At the DFT (PBEsol) level, Ni substituting for Cu at the coincidence interface of Al-terminated θ-CuAl2(001) with Ta-terminated WC-type TaN(0001) (interfacial solute density of one atom per 1.08 nm², 3:15 surface cells in coincidence at 15°, TaN side strained by 0.1% and -3.7%) (remark: not checked against measurements; an idealized interface, with no sites tried inside the TaN) shows a solute segregation energy to the energetically preferred site from a substitutional site in bulk CuAl2 (negative if bound) of -0.18 eV.